triclinic HZO(001) [baddeleyite (001)] deposited on yttrium scandate (110) by r2SCAN+rVV10 => separation work 2.37 J/m^2, shortest interatomic distance across the interface 1.98 Å, interface dipole Δ 2.19 eV
Ca2AsI(10-14) deposited on silicon(110), coincidence cell 3 by r2SCAN+rVV10 => separation work 1.01 J/m^2, shortest interatomic distance across the interface 2.41 Å, interface dipole Δ -1.68 eV
Pnnm In4Se3(010) on R-3 Ba2BiSbO6(10-14) by r2SCAN+rVV10 => separation work 0.367 J/m^2, shortest interatomic distance across the interface 2.19 Å, interface dipole Δ 0.206 eV
Fm-3m LaBi(100) on Fm-3m Au(100) by r2SCAN+rVV10 => separation work 1.74 J/m^2, shortest interatomic distance across the interface 2.87 Å, contact potential difference V_CPD -1.34 eV